Simulation summary

| crystal | space group | method | remark | high-frequency edge of the phonon DOS [cm^-1] |
|---|---|---|---|---|
| EuRbS₄Si | P2₁2₁2₁, no. 19 | r²SCAN+rVV10 | may be too low, without LO-TO splitting | 546 |